DFT results

Calculations on the (010) surface of Y6N5F [C2/m] (5.2 Å film) with r²SCAN+SOC yield a surface energy of 2.97 J/m2.
Calculations on a (100)-oriented surface of Sr4PbS5 [#139] (slab thickness = 6.3 Å) with r²SCAN+rVV10 yield a surface energy of 1.05 J/m2.
Calculations on a (001)-oriented surface of Ta3Mo [#74] (slab thickness = 9.2 Å) with PET-OMAD-S (machine-learned potential) yield a surface energy of 2.59 J/m2.
Calculations on the (0001) surface of MgNi3 [P63/mmc] (6.2 Å film) with r2SCAN yield a surface energy of 1.74 J/m2.
With EAM (force field), we obtain for the (010) surface of Ta5W [Cmmm] (20.8 Å film) a surface energy of 1.99 J/m2.
With PET-MAD-S 1.6 (machine-learned potential), we obtain for the (110) surface of Nb4VIr5 [P4/mmm] (8.0 Å film) a surface energy of 2.95 J/m2.
With PET-OMAD-S (machine-learned potential), we obtain for a (110)-oriented surface of Cs2Hg3Ge2S8 [#2] (slab thickness = 8.0 Å) a surface energy of 0.21 J/m2.
With HSE06, we obtain for a (001)-oriented surface of Ca2BiF [#14] (slab thickness = 6.9 Å) a surface energy of 0.38 J/m2.
Calculations on a (100)-oriented surface of ZrCuGeAs [#129] (slab thickness = 7.4 Å) with LDA (remark: doubtful: it includes the strain energy of another functional's geometry) yield a surface energy of 1.73 J/m2.
Calculations on the (10-10) surface of ZrTa2 [P63/mmc] (9.6 Å film) with r²SCAN+D3(BJ) yield a surface energy of 2.46 J/m2.
With r²SCAN+rVV10, we obtain for a (11-20)-oriented surface of NiCu5 [#164] (slab thickness = 7.5 Å) (remark: doubtful: it includes the strain energy of another functional's geometry) a surface energy of 2.28 J/m2.
Calculations on a (100)-oriented surface of BeZnSn2As4 [#82] (slab thickness = 14.3 Å) with HSE06 yield a surface energy of 0.82 J/m2.